First-principles data

Compound	Symmetry	Theory	Density of states within about 0.4 eV of the Fermi level [states/eV per atom]
Ti7NbC4	R3m	PBE	0.571
orthorhombic ZrTiH2	Pmmm, no. 47	PBE	0.629